Simulation summary

Compound  Space group  System  Method  Remark  Result
CH3CH2I* dissociation to CH2CH2I* and H* on the Ru(0001) surface with 1.9 preadsorbed EtCp ligands per nm²  -  in-plane cell area 1.59 nm²  harmonic transition-state theory on rev-vdW-DF2  this method missed its lab check on clean surfaces' barriers; any barrier to entering the layer is left out; the saddle is mainly another motion than the bond's breaking; may be too fast, as any rise to the separated fragments isn't counted; a reactant or product has no intact minimum; further bonds break past the saddle  log10 of the reactive sticking probability at 300 °C, assuming no blocking by the layer 0.0
Ta(NtBu)(NEt2)3 adsorbed on Si(100)-(2×1), with one OH and one H on each dimer, and every OH on the same side of the row  -  coverage 0.42 per nm², reacted: TaC16H40N4 (with H from the surface, on O)  r2SCAN+rVV10  not checked against measurements; other products may be lower  E_ads for reactive adsorption from the gas phase (negative if exothermic) -2.02 eV
(0001)-oriented crystalline SiO2 (α-quartz) with 9.7 geminal surface hydroxyls per nm²  -  Hf atom (bonded to 4 Cl, and to 2 O of the surface) of intact adsorbed HfCl4, surface coverage 0.70 nm⁻²  r2SCAN ΔSCF on r2SCAN+rVV10 geometries  not checked against measurements; less sure for a transition metal in a compound  XPS chemical shift of Hf 4f7/2 vs. Hf bonded to 4 Cl in HfCl4(g) -1.37 eV; initial-state contribution to the Hf 4f7/2 core-level shift relative to Hf bonded to 4 Cl in gas-phase HfCl4 -0.60 eV; final-state contribution to the Hf 4f7/2 core-level shift relative to Hf bonded to 4 Cl in gas-phase HfCl4 -0.77 eV
P21/c phase of HfO2  -  in-plane lattice fixed to the polar phase's (101) plane at +2% biaxial strain, most stable orientation of this phase  HSE06 on r2SCAN+rVV10 geometries  not checked against measurements  top of the occupied states relative to that of the polar orthorhombic Pca2_1 film, anion-aligned -0.16 eV; CBM relative to the polar Pca21 film's CBM, anion-aligned -0.19 eV
amorphous Al2O3 with 7.2 OH per nm²  -  surface O atom (bonded to 3 Al; accepting an H bond from O; 2.9 Å below the adsorbate-free surface's top heavy atom) beside intact adsorbed GaCl3, coverage 0.90 per nm²  HSE06 ΔSCF on r2SCAN+rVV10 geometries  its lab check passed, but had no case like this; one small patch, and a learned potential made the glass; the surface is metastable, as it has a lower form; a bond of the surface opens  O 1s BE (vs. E_vac of the adsorbate-free surface, one-point calibration to experiment) 535.89 eV; oxygen 1s core-electron binding energy shift (ΔCEBE) from the same level in the substrate -0.10 eV
CaPd2Si2  No. 139  at the r2SCAN equilibrium geometry  HSE06  -  mean Fermi velocity vF 7.47 ×10⁵ m/s
CH3CH(CH3)NCH2 adsorbed on Al/Co-terminated CoAl(110)  -  -  detailed balance with unit sticking on RPBE//rev-vdW-DF2  the same calculation in rev-vdW-DF2 missed its lab check on binding energies  base-10 logarithm of the desorption rate constant in s⁻¹ at 200 °C 10.1; base-10 logarithm of the desorption rate constant in s⁻¹ at 300 °C 11.5; base-10 logarithm of the desorption rate constant in s⁻¹ at 400 °C 12.5
PtCl2(CO)(ads) → PtCl(CO)(ads) + Cl(ads) on Si-terminated PtSi(011) (axes b < a < c)  -  -  RPBE//rev-vdW-DF2  this method puts whole depositions too far uphill  surface reaction energy ΔE, each adsorbate in its own cell -1.21 eV
β-Si3N4  P63/m  P on Si's site next to interstitial H, charge +1, spin 1/2, about C1 symmetry, nucleus: Si with 4 N at 1.72 to 1.78 Å, 2.7 Å from the atom with the most spin, mean of 2 alike  DD-PBE0 on HSE06 geometries  this charge is never the stable one; the isotropic part lacks core polarization  ²⁹Si Fermi contact term -2.65 MHz; ²⁹Si dipolar hyperfine coupling T (A∥ = a_iso + 2T) -0.48 MHz
gas-phase ion-pair formation e⁻ + GeH3(NMe2) → GeH2(NMe2)⁺ + H⁻ + e⁻  -  -  r2SCAN-D4//ωB97X-D3(BJ)  not checked against measurements  0 K thermochemical threshold energy 9.06 eV
hydroxylated monoclinic ZrO2(-111) facet bearing 4.5 bridging OH groups per square nanometer  -  reaction [C6H6N]* + MoCl5 → Cl* + [C6H6N]MoCl4* at a full inhibitor layer of aniline (bound by aniline + OH* → C6H6N* + H2O; 2.3 per nm²), A = 1.33 nm² per cell  rev-vdW-DF2//r2SCAN+rVV10  not checked against measurements; in the adsorbed product the ligand only bridges to the surface  ΔE_rxn (separated reactants → adsorbed products) -1.60 eV
a-InGaZnO4 (cooled at 270 K/ps) with interstitial H  -  168-atom supercell, sample 6  r2SCAN + transition-state theory  a learned potential made the glass; the activation energy is too high, to judge by measurements  lg(D / cm² s⁻¹) at 100 °C for q = +1 -19.1; lg(D / cm² s⁻¹) at 200 °C for q = +1 -15.5; lg(D / cm² s⁻¹) at 300 °C for q = +1 -13.2; lg(D / cm² s⁻¹) at 400 °C for q = +1 -11.5